* spinel zinc gallate in Fd-3m, #227: HSE06 with spin-orbit coupling where it matters m$_{e}$* 0.28 m0
* orthorhombic antimony selenide, carriers: electrons: HSE06 without spin-orbit coupling, over all directions m$_{e}$* 0.38 m0; vs experiment: electron mass = 2.2 m_e
* orthorhombic IScTe in Pmmn, #59: HSE06 with spin-orbit coupling where it matters, over all directions m$_{e}$* 0.93 m0
* cubic K$_{2}$O$_{6}$TeTi in Fm-3m, #225: r2SCAN, without spin-orbit coupling, over all directions m$_{e}$* 0.45 m0